Within DFT-HSE06, B on Ge's site next to P on Ge's site in zinc-blende SiGe (F-43m) (an ordered alloy, in its lowest form at each charge) (remark: not checked against measurements) is found to have a formation energy change ΔE_form of the defect in charge state 0 for a -1.5% hydrostatic change in cell volume of -229 meV, a formation energy change ΔE_form of the defect in charge state 0 for a +1.5% hydrostatic change in cell volume of 220 meV, a ΔEf at -2% biaxial strain in the (001) plane, lowest-energy defect orientation, q = 0 of -406 meV, a ΔEf at +2% biaxial strain in the (001) plane, lowest-energy defect orientation, q = 0 of 369 meV, a change in defect formation energy at -1% strain under uniaxial stress along [110] for charge state 0, most favorable orientation of -95 meV and a change in defect formation energy at +1% strain under uniaxial stress along [110] for charge state 0, most favorable orientation of 89 meV.